Calculated properties

1. SnGeSi2O8 in C2/m: LDA E_form -2.50 eV/atom
2. Rb2KCl3 in P-3m1: PBEsol elastic stiffness c13 13.64 GPa, elastic stiffness c33 24.67 GPa, elastic stiffness c44 13.50 GPa, polycrystalline Poisson's ratio ν (Hill average) 0.281, longitudinal sound velocity v_l (polycrystalline) 3.330 km s⁻¹, polycrystalline transverse sound velocity 1.839 km s⁻¹